Relaxed structures from a DFT study of rock-salt MgO with 4 Be for Mg in 16 formula units; one quasi-random cell, (111) film at +2% biaxial strain

They can include metastable forms, forms that only their symmetry keeps from distorting, and reference structures, such as a clean host or a free molecule. Many lattices were held, and may come from another functional. Learned potentials proposed many of the starting structures, and made any amorphous part.

A crystal, started in the rock salt structure (4 Be, 12 Mg and 16 O atoms), loosely relaxed in PBEsol while clamped as a (111) film:
32
Lattice="4.1189 4.1425 4.0468 4.3058 4.3179 -4.4255 -4.1048 4.2802 -4.2422" pbc="T T T"
Be 0.672 7.051 -7.023
O 2.2 10.532 -6.612
O 0.187 8.413 -6.444
Mg 4.259 8.489 -4.535
Mg -1.939 6.444 -4.394
Mg 2.084 6.358 -4.353
Mg 0.158 8.429 -4.363
O 4.326 10.608 -4.431
O 0.039 6.386 -4.178
O 2.216 8.521 -4.186
O -2.193 4.338 -4.117
Be 2.666 8.992 -2.742
Be -1.833 4.653 -2.538
O 6.195 10.564 -2.518
Mg 4.171 6.232 -2.353
O 4.085 8.354 -2.389
Mg 6.228 8.492 -2.371
O 2.067 10.454 -2.395
Mg 2.246 4.134 -2.318
O 2.12 6.134 -2.255
O -0.289 4.239 -2.188
Mg 0.098 6.423 -2.16
Mg 2.107 6.245 -0.255
Mg 6.288 6.359 -0.295
O 6.12 8.379 -0.313
Mg 4.121 8.457 -0.333
O 4.138 6.278 -0.207
O -0.011 1.954 -0.088
O 2.029 4.148 -0.119
Mg 4.006 6.298 1.841
O 4.016 4.196 2.128
Be 4.526 4.556 3.577

A crystal, started in the rock salt structure (4 Be, 12 Mg and 16 O atoms), relaxed in PBEsol while clamped as a (111) film:
32
Lattice="4.1641 4.1348 4.0564 4.3208 4.3153 -4.4223 -4.1198 4.2828 -4.2454" pbc="T T T"
O 0.339 8.597 -6.724
O -1.777 6.506 -6.487
Be 1.841 8.082 -6.31
O 2.217 8.545 -4.841
Mg 2.275 10.579 -4.631
O 0.11 6.384 -4.547
Mg 0.179 8.551 -4.462
Mg 2.354 6.481 -4.438
Mg 0.117 4.282 -4.308
O 2.507 4.352 -4.325
Be 4.072 12.259 -4.145
Mg 4.392 6.529 -2.45
O 2.189 6.588 -2.352
O 0.28 8.512 -2.447
O 4.443 8.69 -2.408
O 0.275 4.341 -2.295
Mg 0.008 6.353 -2.33
Mg 0.185 2.24 -2.162
O -1.91 2.301 -2.165
Mg 2.258 4.32 -2.228
Be 3.804 10.069 -2.015
Be 1.714 8.114 -1.905
O 2.23 8.457 -0.477
O 4.342 6.386 -0.306
Mg 0.054 4.353 -0.154
O 2.241 4.361 -0.181
O 0.057 6.472 -0.247
O 0.062 2.338 -0.083
Mg 2.182 6.421 -0.142
Mg 2.04 2.073 -0.044
O 2.127 2.294 1.961
Mg 2.217 4.316 1.958
